Calculated properties

Crystal & Space group & Functional & Formation energy [eV/atom] & experiment \\
\hline
Mo2C & P-31m & r²SCAN & -0.12 & Mo2C (phase not stated): formation enthalpy -10.9 kcal/mol (298 K) \\
CCsEr$_{6}$I$_{12}$ & R-3, No. 148 & HSE & -1.44 & - \\